Cu5InSi2Se8 [No. 1] was studied in r²SCANh, where its formation enthalpy equals -0.42 eV per atom.
ThRh2As [No. 14] was studied in r²SCAN+rVV10, where its formation enthalpy equals -1.01 eV per atom.